DFT results

[r²SCAN] ZrPd4Zn3 (R-3m): mean interband ε2 from 800 to 2500 nm = 33
[r²SCAN] La2Ni2Ge (lanthanum nickel germanide) (Immm): mean interband ε2 from 800 to 2500 nm = 34
[r²SCAN] Y6SiAs2S3 (C2/m): mean interband ε2 from 800 to 2500 nm = 2.1
[r²SCAN] Sr2Pt2Ag (Immm): mean interband ε2 from 800 to 2500 nm = 15
[r²SCAN] Ti3VC2As2 (P3m1): mean interband ε2 from 800 to 2500 nm = 37
[r²SCAN] Sc2Pd5Au intermetallic (Pbam): mean interband ε2 from 800 to 2500 nm = 6.9
[r²SCAN] LaCoCuGe2 (I-4m2): mean interband ε2 from 800 to 2500 nm = 23
[r²SCAN] Mo2Zn9Ga3 intermetallic (P-3m1): mean interband ε2 from 800 to 2500 nm = 12
[r²SCAN] CaRu2Al9 intermetallic (P6/mmm): mean interband ε2 from 800 to 2500 nm = 17
[r²SCAN] Y2NiSb (Amm2): mean interband ε2 from 800 to 2500 nm = 19
[r²SCAN] LaGa2 intermetallic (I41/amd): mean interband ε2 from 800 to 2500 nm = 15
[r²SCAN] Nb4GeB2As (P-6m2): mean interband ε2 from 800 to 2500 nm = 28
[r²SCAN] CaMgRh2Ge2 (calcium magnesium rhodium germanide) (P4mm): mean interband ε2 from 800 to 2500 nm = 23
[r²SCAN] Co2SnP (cobalt tin phosphide) (Pmmn): mean interband ε2 from 800 to 2500 nm = 28
[r²SCAN] RhIrIn2 intermetallic (P4/mmm): mean interband ε2 from 800 to 2500 nm = 24
[r²SCAN] Zr2Ta2Ru intermetallic (I4/mmm): mean interband ε2 from 800 to 2500 nm = 42
[r²SCAN] YMn2Ga2C (P4/mmm): mean interband ε2 from 800 to 2500 nm = 29
[r²SCAN] Pd3PtAg4 intermetallic (Immm): mean interband ε2 from 800 to 2500 nm = 22
[r²SCAN] CaLa2Au2 intermetallic (P4/mbm): mean interband ε2 from 800 to 2500 nm = 40
[r²SCAN] ZrNi5Al2 intermetallic (I4/mmm): mean interband ε2 from 800 to 2500 nm = 30
[r²SCAN] Ca3PdAl3Si2 (calcium palladium aluminum silicide) (P-62m): mean interband ε2 from 800 to 2500 nm = 19
[r2SCAN+rVV10] Sr2AgSi (strontium silver silicide) (R3m): mean interband ε2 from 800 to 2500 nm = 18
[r²SCAN] Zr2NiP2 (zirconium nickel phosphide) (P63/mmc): mean interband ε2 from 800 to 2500 nm = 36
[r²SCAN] Pd4InSn intermetallic (C2/m): mean interband ε2 from 800 to 2500 nm = 13
[r²SCAN] La3NiRh2InSn2 (Amm2): mean interband ε2 from 800 to 2500 nm = 28
[r²SCAN] Sc3Au4Ga4 (Immm): mean interband ε2 from 800 to 2500 nm = 32
[r²SCAN] La2Ir4GaSb3 (lanthanum iridium gallium antimonide) (P-4m2): mean interband ε2 from 800 to 2500 nm = 26
[r²SCAN] BaPd2PtAs2 (I4/mmm): mean interband ε2 from 800 to 2500 nm = 12
[r²SCAN] AlTa6C3S6 (C2/m): mean interband ε2 from 800 to 2500 nm = 16
[r²SCAN] La2CdIn5 (I4/mmm): mean interband ε2 from 800 to 2500 nm = 47
[r²SCAN] Y3MgAl2 (P-3m1): mean interband ε2 from 800 to 2500 nm = 19
[r²SCAN] Rh5PtGa6 (Immm): mean interband ε2 from 800 to 2500 nm = 14